Computed values

the reaction cyclo[CCCCH(O)CHCH]* → CCHCHCH(O)CC* on Mo(321) was studied in optB88-vdW//rev-vdW-DF2 (remark: not checked against measurements), where its reaction energy E<sub>rxn</sub>, non-interacting separate adsorbates equals -0.55 eV.

Within r2SCAN+rVV10, a 6-atom Ni cluster on bare AlN(10-10) (unreacted with the surface) (remark: this method missed its lab check; the program warned about an electronic state) is found to have an energy of the heaped or upright form less the flat-lying form of 0.09 eV.

Within PBE0-D3(BJ) on r2SCAN+rVV10 geometries, one H2 molecule in amorphous-phase Si<sub>4</sub>O<sub>5</sub>N<sub>2</sub> (deepest energy well in a single cell, centered 3.17 Å from the closest atom of the undisturbed matrix, with a closest contact of 2.89 Å between H and O) (remark: not checked against measurements; a learned potential made the glass) is found to have an insertion energy (from the gas phase, negative when bound) of -0.17 eV.

Within harmonic transition-state theory on rev-vdW-DF2, I atom transfer from adsorbed SiI<sub>3</sub>OCH<sub>3</sub> to the Si-terminated TaSi<sub>2</sub>(10-12) surface, leaving SiI<sub>2</sub>OCH<sub>3</sub>* (remark: this method missed its lab check on barriers) is found to have a log10(k<sub>1</sub>/s⁻¹), forward step, T = 200 °C of 10.5, a log10(k<sub>1</sub>/s⁻¹), forward step, T = 300 °C of 10.9, a log10(k<sub>1</sub>/s⁻¹), forward step, T = 400 °C of 11.2 and a log10 of the probability of reaction per surface impingement from the gas at 300 °C of -1.6.

the gas-phase reaction Hf(NMe2)3(NEtMe) → HfH(NMe2)3 + MeN=CHMe was studied in ωB97M(2)//PBE0-D3(BJ) (remark: not checked against measurements; the saddle lies below the separated products), where its enthalpy of activation at 298 K (one step) equals 160.9 kJ/mol.

An O atom (neighbours Ga at 1.87 Å (which has 4 O), In at 2.17 Å (5 O), In at 2.20 Å (5 O), Zn at 2.36 Å (4 O)) in amorphous InGaZnO4 (cooled at 3 K/ps) (defect-free, quenched sample 3) was studied in HSE06 ΔSCF on r2SCAN geometries (remark: not checked against measurements; a learned potential made the glass), where its core-electron binding energy shift ΔCEBE of O 1s from the O mean in the defect-free film equals -0.15 eV.

YNiB<sub>4</sub> (I4/mmm) (relaxed using the r2SCAN functional) was studied in r2SCAN+SOC, where its G/A (ballistic) across (001) equals 0.326 ×10¹⁵ S/m², its G/A (ballistic) across (100) equals 0.322 ×10¹⁵ S/m², its G/A (ballistic) across (110) equals 0.315 ×10¹⁵ S/m², its G/A (ballistic) across (101) equals 0.338 ×10¹⁵ S/m² and its G/A (ballistic) across (111) equals 0.330 ×10¹⁵ S/m².

Within HISS, a B-site vacancy (VB) in cubic BAs (F-43m) (total spin moment of 3 μB in the 0 charge state and 2 μB in the -1 charge state) (remark: the spin is unsure) is found to have a ΔQ in the one-dimensional configuration coordinate diagram (0/-1) of 1.46 amu^½ Å and a maximum displacement of any atom between the q = 0 and q = -1 geometries of 0.10 Å.

AlHBr* dissociation to AlH* + Br* on the (110) face of the γ phase of TiAl, Al-terminated was studied in harmonic transition-state theory on rev-vdW-DF2 (remark: this method missed its lab check on barriers), where its log10(k<sub>1</sub>/s⁻¹), forward step, T = 200 °C equals 10.9, its log10(k<sub>1</sub>/s⁻¹), forward step, T = 300 °C equals 11.2, its log10(k<sub>1</sub>/s⁻¹), forward step, T = 400 °C equals 11.5 and its log₁₀(k_−1/s⁻¹), reverse step, per site with θ = 1 for each reacting adsorbate, T = 300 °C equals 11.6.

An ordered monolayer of the amine C12H27N (R-NH2 → RNH2*, R = dodecyl) on bare (111)-oriented Cu<sub>2</sub>O surface (coverage 3.23 molecules nm⁻², 1 per surface cell) was studied in optB88-vdW on rev-vdW-DF2 geometries (remark: this kind of calculation missed its lab check; such changes were mostly too negative; a non-stoichiometric surface may be more stable; includes a rearrangement of the surface), where its work function shift ΔΦ on coating (vacuum-level step, excluding band bending) equals -2.46 eV.

Within HSE, substitutional B complexed with substitutional Zn (BSi–ZnSi) in Si-I (charge 0, spin 1/2, about Cs symmetry, nucleus: Si with 4 Si at 2.36 to 2.37 Å, 3.81 Å from the atom with the most spin, mean of 2 alike, the lower in isotropic coupling's size of 2 such) (remark: the ground state is unsure; probably depends on the cell's size; the isotropic part lacks core polarization) is found to have a weakest principal silicon-29 hyperfine coupling of -3.19 MHz, a ²⁹Si A-tensor principal component of second-largest magnitude of -3.32 MHz and a ²⁹Si principal hyperfine coupling constant of largest magnitude of -12.5 MHz.

wz-AlN with a cation-site In concentration of 16.7% ((0001)-oriented film at +3% biaxial strain, single Al<sub>40</sub>In<sub>8</sub>N<sub>48</sub> special quasirandom structure) was studied in r2SCAN+rVV10, where its average Bader charge of Al equals 2.49 e, its average Bader charge of In equals 1.56 e and its average Bader charge of N equals -2.34 e.

Within ωB97M-V//r2SCAN+rVV10, the reaction Al* + CO(g) → Al(CO)* at a top Al atom (originally bonded to 4 F and 2 O) on amorphous AlOF model (reconstructed surface, 1.39 nm² cell) (remark: not checked against measurements; a state may be metastable; one site of one small amorphous model) is found to have a reaction energy of ligand uptake of 0.03 eV.

V_O with added H near the a-HfO<sub>2</sub>/a-InGa<sub>3</sub>Zn<sub>2</sub>O<sub>8</sub> interface (within non-crystalline InGa<sub>3</sub>Zn<sub>2</sub>O<sub>8</sub>, 1.4 Å from interface no. 1) was studied in HSE (remark: one site in one model; one charge is only metastable; the passivant doesn't stay bonded at the defect; includes a wider rearrangement of the stack; its depth differs with its charge; this method missed its lab check), where its thermodynamic charge-state transition energy (+3/+2) measured from the valence band top of amorphous InGa<sub>3</sub>Zn<sub>2</sub>O<sub>8</sub> equals 4.12 eV.

An O atom (neighbours Zn at 1.94 Å (which has 4 O), In at 2.13 Å (5 O), In at 2.27 Å (4 O), In at 2.38 Å (5 O); 3.78 Å from the defect) at an O vacancy (charge 0; the missing O was bonded to 2 In and 1 Ga; nearest metals In at 2.0 Å, In at 2.4 Å, Ga at 2.6 Å, Zn at 3.1 Å and In at 3.8 Å) in amorphous In-Ga-Zn oxide (In:Ga:Zn = 1:1:2) (1 eV broadening, energy scale calibrated to ZnO's measured peak) was studied in r2SCAN with half a core hole (remark: not checked against measurements; a learned potential made the glass), where its O K-edge XANES peak height (absolute cross section, peak 1 of 4) equals 0.93 Mb, its σ<sub>peak</sub> (O K-edge, 2nd of 4 peaks) equals 0.80 Mb, its O K-edge XANES peak cross-section (peak 3 of 4) equals 1.03 Mb and its absolute height of the 4th of 4 oxygen K-edge XAS peaks equals 0.39 Mb.

Within B3LYP-D4/C-PCM, acid hydrolysis of the Si–Ge bond in the SiGe cluster model SiH<sub>2</sub>(GeH<sub>3</sub>)-GeH<sub>3</sub> by aqueous H<sub>3</sub>O⁺ (with 3 extra water molecules treated explicitly, 1 mol L⁻¹ etchant, direct pathway involving no adduct) (remark: this method missed its lab check; probably too high, as the hydronium must stay beside the bond; ωB97M-V's barriers for Ge and SiGe are far above those from measured etch rates) is found to have a rise in G at 25 °C evaluated between the same two points as the ωB97M-V barrier of 178.8 kJ/mol.